DFT results

We ran r2SCAN+rVV10 on Zr2Te3 [C2/c, No. 15] and found that its R at λ = 450 nm is 36 %, its R at λ = 550 nm is 37 %, its R at λ = 633 nm is 35 % and its R at λ = 650 nm is 35 %. When Mn2Pd3Pt4 [C2/m] is calculated with DFT (r2SCAN), the total magnetic moment per atom is 0.00 μB/atom. We ran DFT (r2SCAN) on Na2Tl2MnO6 [C2/m] and found that its electric field gradient V_zz at Mn is -1.53 ×10²¹ V/m², its electric field gradient asymmetry η at the manganese nucleus is 0.17, its magnitude of C_Q(Mn) is 12.2 MHz and its max. NQR freq. (Mn) is 3.64 MHz. We ran DFT (r2SCAN) on KFeIrP2 [I-4m2, No. 119] and found that its closest Fe–P contact distance is 2.30 Å, its closest Ir–P contact distance is 2.30 Å and its closest K–P contact distance is 3.42 Å. We ran DFT (r2SCAN) on LiAgCl2 [I-42d, No. 122] and found that its calculated E_g is 3.06 eV. We ran DFT (r2SCAN) on V2Al5 [P4/mbm, No. 127] and found that its bulk modulus B is 104 GPa. We ran r2SCAN+rVV10 on CsCdAsCl6 [P312] and found that its effective mass of electrons in the (001) plane is 2.3 m0 and its electron m* (∥ c) is 2.2 m0. When Sc4CuZn [P4/mmm, No. 123] is calculated with DFT (r2SCAN), the magnitude of C_Q(Zn) is 4.13 MHz and the max. NQR freq. (Zn) is 1.24 MHz.